r2SCAN ΔSCF on HSE06 geometries gives an As atom (bonded to 2 Ga at 2.43 to 2.52 Å and 2 In at 2.64 to 2.66 Å; 4.0 Å from the defect's centre; 4.9 Å into the In0.5Ga0.5As from the interface) at an As vacancy (charge +1; 4.8 Å into the In0.5Ga0.5As from the interface) in a stack of Al2O3-covered, cation-terminated In0.5Ga0.5As(001) (remark: atoms' shifts narrowly missed their lab check; one small model of the interface; the alloy is an ordered stand-in) an As 3d XPS chemical shift relative to the average binding energy inside defect-free In0.5Ga0.5As of 0.40 eV. PBEsol predicts that the non-polar Pbcn phase of HfO2 with 6.25% of the cations replaced by Er and 1.56% of the O sites vacant for charge compensation (stress-free, one quasi-random Hf30Er2O63 cell) (remark: not checked against measurements) has a shortest pseudocubic lattice parameter of 4.947 angstrom, a b_pc (a_pc ≤ b_pc ≤ c_pc) of 5.204 angstrom and a max(a_pc, b_pc, c_pc) of 5.674 angstrom. r2SCAN-D4/SMD//B3LYP-D4 predicts that the aqueous cleavage of the Si-O bond of SiF-O at a corner of the cage Si4O6, whose other corners bear H (a cluster model of SiO2) by water (3 further explicit waters, in pure water, associative path) (remark: this method missed its lab check; in ωB97M-V/SMD it lies below a neighboring minimum, so is no barrier from that side) has a relative Gibbs energy of TS3 (Si-O scission and H transfer, 25 °C, separated reactants = 0) of 5.9 kJ mol⁻¹. LDA gives La,Ce-codoped polar orthorhombic (Pca2_1) HfO2 with La on 6.25% and Ce on 3.12% of the cation sites and compensating vacancies on 1.56% of the O sites (stress-free, one quasi-random Hf29La2CeO63 cell) an average clamped static dielectric constant of 22.9, a static dielectric constant along the long a axis at fixed strain of 20.4, a strain-clamped static dielectric constant ε_bb of 24.5 and an ε_c at fixed strain (static, polar axis) of 23.8.